Crystal & Symmetry & Functional & Calculated bandgap [eV] \\
\hline
LaZn$_2$GaGe & Imm2 & HSE & 0.0 \\